First-principles data

Calculations on CdNiC4N4 [I4/mmm] with DFT (r2SCAN) yield an energy of formation of 0.3 eV/atom.

With DFT (r2SCAN), we obtain for Pb4MnS5 [Pmmn] an energy of formation of -0.7 eV/atom.